orthorhombic Al4B3As7 (space group Imm2, no. 44), substitutional Sn impurity at the B site (site 2 of 2), substituted fraction x = 1/6 by DFT-HSE06 => theoretical widest band gap in the vicinity of the Fermi level 1.254 eV, theoretical energy gap between occupied and unoccupied states 0.000 eV
Sc4AsPSe2 (space group P2/m) by DFT-HSE06 => theoretical VBM–CBM gap 0.00 eV
trigonal Co3Ni2Cu5 (space group P3m1, no. 156), substitutional Pd impurity at the Cu site (site 2 of 5), 20% Pd-doped by optB88-vdW => D(E) averaged from about 0.4 eV below to about 0.4 eV above E_F 0.798 states/eV per atom, spin polarization around the Fermi energy -52.99 %, total spin magnetic moment of the cell 6.137 Bohr magnetons, maximum atom-resolved spin moment 1.688 Bohr magnetons
(001)-oriented tetragonal NpS2 surface (space group P4/nmm, no. 129), thickness t = 22.4 Å by DFT-HSE06 => theoretical VBM–CBM gap 0.00 eV